First-principles data

| Crystal | Case | Method | Remark | ¹⁷O C_Q [MHz] | Asymmetry parameter η of the electric field gradient tensor |
|---|---|---|---|---|---|
| amorphous In-Ga-Zn oxide (In:Ga:Zn = 1:2:1) | O atom (bonded to 2 In and 1 Ga; 2.89 Å from the defect) at an O vacancy (charge 0; the missing O was bonded to 1 In, 1 Ga and 1 Zn; nearest metals Ga at 1.6 Å, Zn at 1.8 Å, In at 2.0 Å, Zn at 3.4 Å and Ga at 3.5 Å) | DFT (r2SCAN) | such values missed their lab check; a learned potential made the glass | 5.06 | 0.05 |